Computed values

When YLiS2 in P2/m is calculated with DFT (PBEsol), the average electron effective mass is 0.67 mₑ. We ran PET-OMAD-S (machine-learned potential) on Al₂GaZnCd in I4mm and found that its elastic stiffness coefficient c44 is 7.78 GPa, its Poisson's ratio νH in the Hill approximation is 0.405, its longitudinal sound velocity vl (polycrystalline) is 3.881 km s⁻¹, its transverse sound velocity vt of the polycrystalline aggregate is 1.551 km s⁻¹ and its elastic-constant Debye temperature TD is 197.8 K. When Cu3Au-type Ir₃Ti (+1% biaxial strain in the (111) plane) is calculated with MS2, the DOS near EF (about ±0.2 eV) is 0.666 states/eV per atom, the average vF is 4.743 10⁵ m/s, the energy relative to the unstrained structure is 6.770 meV atom⁻¹ and the average of the two in-plane principal stresses (tension taken as positive) is 7.335 GPa. We ran r2SCAN+D3(BJ) on Mg2SiO4 in Cmc21 (+1.2% biaxial strain in the (001) plane) and found that its orientationally averaged electronic relative permittivity εr,∞ is 3.100 and its directionally averaged long-wavelength refractive index is 1.761. Experiment gives unstrained Mg2SiO4 (forsterite) a refractive index of 1.67 (at 589 nm, single value for birefringent crystal). When H₃SBr in R3m (-3% uniaxial strain along [1-100]) is calculated with r2SCAN+D4 (remark: doubtful: it relaxed to a cell whose proportions differ from the given one's by over 8%), the energy relative to the unstrained structure is 0.954 meV atom⁻¹ and the uniaxial stress (tension positive) is -0.645 GPa. When In₅CuY in P4/mmm is calculated with r2SCAN+SOC, the formation energy per atom is -0.30 eV atom⁻¹. We ran SevenNet-l3i5 (machine-learned potential) on W₂Ba₃N₆ in I4/mmm and found that its average volume per atom is 17.4 Å³/atom. We ran r2SCAN meta-GGA on Zn₂MgC₃N₆ in C2/m and found that its mean nearest-neighbour (NN) distance of magnesium for a coordination number of 6 is 2.187 Å and its mean nearest-neighbour (NN) distance of zinc for a coordination number of 6 is 2.179 Å.